DFT results

Crystal; System; Functional; Result
gaseous AuMe3(NMe3); -; PBE0-D3(BJ); "r_min(Au–C), centre to ligand 2.024 angstrom; longest Au-C bond length, centre to ligand 2.103 angstrom; Au-N bond length (central atom to ligand) 2.253 angstrom; q_IAO of the central Au 0.95 e; Bader charge of the central Au atom 0.48 e"
gaseous AuMe(vtms); vtms: vinyltrimethylsilane; PBE0-D3(BJ); "r_min(Au–C), centre to ligand 2.039 angstrom; longest Au-C bond length, centre to ligand 2.235 angstrom; q_IAO of the central Au 0.44 e; Bader charge of the central Au atom 0.13 e"
gaseous AuMe3(PMe3)⁺; doublet, cation of: trimethyl(trimethylphosphine)gold; ωB97X-D3(BJ); "minimum center–ligand bond length r(Au–C) 2.062 angstrom; max. central atom-ligand distance d(Au-C) 2.149 angstrom; Au–P distance 2.390 angstrom; smallest angle between two Au–C bonds at the same Au atom 87 degrees; maximum C–Au–C valence angle 154 degrees; smallest angle between Au–C and Au–P bonds at the same Au atom 94 degrees"
gaseous AuMe3(CNMe); CNMe: methyl isocyanide; PBE0-D3(BJ); "r_min(Au–C), centre to ligand 1.998 angstrom; longest Au-C bond length, centre to ligand 2.114 angstrom; q_IAO of the central Au 1.05 e; Bader charge of the central Au atom 0.50 e"
gaseous AuMe(C2H4)⁺; doublet, cation of: (ethylene)(methyl)gold; ωB97X-D3(BJ); "minimum center–ligand bond length r(Au–C) 2.143 angstrom; max. central atom-ligand distance d(Au-C) 2.269 angstrom; C-Au-C2H4 angle 178 degrees"